compound	theory	remark	log10 of the rate constant of the forward reaction in s⁻¹ at 200 °C	log10 of the rate constant of the forward reaction in s⁻¹ at 300 °C	log10 of the rate constant of the forward reaction in s⁻¹ at 400 °C
scission of surface-bound Co(CH2CCH2)(CO) into surface-bound Co(CO) and CH2CCH2 on Co(0001)	harmonic transition-state theory on RPBE//rev-vdW-DF2	the saddle has no imaginary mode on a rigid slab	7.4	8.5	9.2